We ran r2SCAN+rVV10 on the zirconium tin fluoride ZrSnF6 (Cmme) and found that its average Bader volume of Zr is 9.3 Å^3, its average Bader volume of Sn is 19.4 Å^3 and its average Bader volume of F is 13.5 Å^3.
When Ir-193 Moessbauer spectrometry of Ir-Cu-Zn compound IrCuZn3 (C2/m) is calculated with r2SCAN, the Ir isomer shift relative to Ir metal is -0.83 mm/s.
When the Ba-Mg-Au compound Ba12MgAu6 (Im-3) is calculated with r2SCAN, the magnetization M is 0.04 μ_B/atom.
When Zr4CSb2P (P-3m1) is calculated with r2SCAN, the density of states at the Fermi level with spin-orbit coupling is 0.54 per eV per atom.
When K-type Eu2Si2O7 is calculated with HSE06, the calculated VBM–CBM gap is 2.77 eV.
When the rubidium barium manganese fluoride Rb4BaMn3F12 (Im-3m) is calculated with r2SCAN+U, the average Bader volume of Rb is 26.1 Å^3, the average Bader volume of Ba is 22.1 Å^3, the average Bader volume of Mn is 10.2 Å^3 and the average Bader volume of F is 16.2 Å^3.
We ran r2SCAN on CaNi4As2 (R-3m) and found that its ρλ product along the least favorable axis is 74.1 ×10⁻¹⁶ Ω m².
We ran r2SCAN on Mo2Ni6Ir (Fmmm) and found that its formation energy from the elements is 0.01 eV per atom.
When La2FeCuN (P4/mmm) is calculated with r2SCAN, the electronic density of states at the Fermi level N(E_F) is 0.68 per eV per atom.
We ran r2SCAN on Ag1 F1 Sr1 Te1 (P4/nmm) and found that its electron effective mass in the ab plane is 0.25 m0 and its effective electron mass in the c direction is 0.34 m0.
When BaCu6P4 (I4/mmm) is calculated with r2SCAN, the modulus of elasticity in shear is 39.9 GPa, the Young's modulus is 105 GPa, the Poisson ratio is 0.31, the mass per unit volume is 6.00 g cm⁻³, the bulk modulus of elasticity is 91.9 GPa and the A_U is 0.29.
We ran r2SCAN+rVV10 on C9H17NO3 (P21) and found that its electron effective mass m* is 12.00 m0.
We ran r2SCAN on the Zr-Pd-Zn-In compound Zr3Pd3ZnIn2 (Amm2) and found that its ħω_p is 2.71 eV, its rms electron group velocity at E_F is 3.89 ×10⁵ m/s, its figure of merit ρ_0λ is 27.9 ×10⁻¹⁶ Ω m², its ħω_p,min is 1.14 eV, its maximum Drude plasma frequency is 4.33 eV and its figure of merit ρλ along the optimal transport axis is 11.6 ×10⁻¹⁶ Ω m².
We ran r2SCAN on La6Ag5In (Cmmm) and found that its volume-normalized absorption cross section of a small nanosphere in water (400–700 nm) is 25 μm²/μm³ and its volume-normalized absorption cross section of a small nanosphere in water (700–1350 nm) is 6.5 μm²/μm³.
When the potassium calcium copper chloride KCaCu2Cl6 (P-1) is calculated with r2SCAN+U+rVV10, the average QTAIM charge of K is 0.87 e, the average QTAIM charge of Ca is 1.60 e, the average QTAIM charge of Cu is 0.82 e and the average QTAIM charge of Cl is -0.68 e.
When RbNi2Se3 (R-3m) is calculated with r2SCAN, the volume per atom is 24.2 A^3/atom.